First-principles data

Task: estimate the DFT-PBEsol result for TiNiSi2 [P4/mmm] (-3% biaxial strain in the (001) plane).
Answer: strain component in the direction normal to (001) 2.503 %

Q: What does PET-OMat-S (machine-learned potential) give for WRb2Cl6 [Fm-3m] (cell parameters taken from Rb2WBr6)?
A: The Hill shear modulus is 1.85 GPa, the E_VRH is 4.84 GPa, the elastic stiffness c11 is 7.12 GPa, the elastic stiffness c12 is 2.74 GPa, the elastic stiffness c44 is 1.65 GPa and the isotropic Poisson ratio (VRH) is 0.308.